First-principles data

formula & functional & nearest Al neighbor distance in the transition-state geometry of the most favorable hop [Å] & z_TS − z_top(clean) for the lowest-barrier hop [Å] & size of the adatom's Hirshfeld spin moment at the activated state of the easiest hop [Bohr magnetons] \\
\hline
Al adatom on Al(111), ε_biax = −1.5% & r²SCAN+rVV10 & 2.62 & 1.99 & 0.00 \\